Calculated properties

HSE06 run on Cd4S4TeZn in R3m, gold-for-cadmium substitution (AuCd) (site 4 of 4), 1 out of 16 (remark: doubtful) finished: net spin magnetization integrated over the cell = 0.000 Bohr magnetons, maximum spin magnetic moment on a single atom = 0.063 Bohr magnetons
rev-vdW-DF2 run on Cl2OPd2 in I4_1/amd, neutral palladium monovacancy (VPd), calculated in a cell of 30 atoms (remark: doubtful: the moment doesn't fit the electron count, so bands are partly filled on this k-mesh) finished: net spin magnetization integrated over the cell = 1.781 Bohr magnetons, maximum spin magnetic moment on a single atom = 0.325 Bohr magnetons
vdW-DF2 run on BrCl3Cs2Sn in I4mm, antimony-for-tin substitution (SbSn), 1 out of 5 finished: net spin magnetization integrated over the cell = 1 Bohr magnetons, maximum spin magnetic moment on a single atom = 0.496 Bohr magnetons
r2SCAN+D3(BJ) run on Cu2MoCl6, neutral Cu vacancy in a sheet, 36-atom cell finished: net spin magnetization integrated over the cell = 7 Bohr magnetons, maximum spin magnetic moment on a single atom = 1.918 Bohr magnetons
HSE06 run on BeTe in F-43m, Rh substituting for Be, 1 in 27 finished: net spin magnetization integrated over the cell = 3 Bohr magnetons, maximum spin magnetic moment on a single atom = 1.444 Bohr magnetons
r2SCAN+D3(BJ) run on AlBrS in C2/m, cadmium-for-aluminum substitution (CdAl), 1 out of 12 finished: net spin magnetization integrated over the cell = 1 Bohr magnetons, maximum spin magnetic moment on a single atom = 0.476 Bohr magnetons
r²SCAN run on AlBCu2Se4 in I-4, nickel-for-boron substitution (NiB), 1 out of 4 finished: net spin magnetization integrated over the cell = 3 Bohr magnetons, maximum spin magnetic moment on a single atom = 1.314 Bohr magnetons
HSEsol run on SrLaCoH6 in F-43m, neutral Co vacancy, 36-atom cell (remark: doubtful) finished: net spin magnetization integrated over the cell = 5 Bohr magnetons
GGA-PBEsol run on AcBrO in P4/nmm, selenium-for-bromine substitution (SeBr), 25% Se-doped finished: net spin magnetization integrated over the cell = 1 Bohr magnetons, maximum spin magnetic moment on a single atom = 0.554 Bohr magnetons
r2SCAN+rVV10 run on Mn3O4Rb2 in P-1, aluminum-for-manganese substitution (AlMn) (site 2 of 2), 1 out of 12 (remark: not the ground state) finished: net spin magnetization integrated over the cell = 54 Bohr magnetons, maximum spin magnetic moment on a single atom = 4.152 Bohr magnetons
GGA-PBEsol run on LaO3Y in P-6m2, nitrogen-for-oxygen substitution (NO), 1 out of 18 finished: net spin magnetization integrated over the cell = 1 Bohr magnetons, maximum spin magnetic moment on a single atom = 0.692 Bohr magnetons
r2SCAN+D4 run on Cd2HgMg3Te6 in P3m1, lithium-for-mercury substitution (LiHg), 1 out of 4 (remark: doubtful: the moment doesn't fit the electron count, so bands are partly filled on this k-mesh) finished: net spin magnetization integrated over the cell = 0.552 Bohr magnetons, maximum spin magnetic moment on a single atom = 0.086 Bohr magnetons
vdW-DF2 run on InAl2P3 in R3, neutral P vacancy (site 1 of 4), 48-atom cell finished: net spin magnetization integrated over the cell = 0.996 Bohr magnetons, maximum spin magnetic moment on a single atom = 0.055 Bohr magnetons
r²SCAN run on orthorhombic antiperovskite Ba3OSi, neutral copper in an interstitial position (Cu_i), calculated in a cell of 40 atoms (remark: doubtful) finished: net spin magnetization integrated over the cell = 0.000 Bohr magnetons, maximum spin magnetic moment on a single atom = 0.000 Bohr magnetons
SCAN+rVV10 run on c-BN, mercury-for-boron substitution (HgB), 1 out of 27 finished: net spin magnetization integrated over the cell = 1 Bohr magnetons, maximum spin magnetic moment on a single atom = 0.166 Bohr magnetons
GGA-PBEsol run on WO3 in Pbcn, V substituting for W, 1 in 8 (remark: doubtful) finished: net spin magnetization integrated over the cell = 0.333 Bohr magnetons, maximum spin magnetic moment on a single atom = 0.064 Bohr magnetons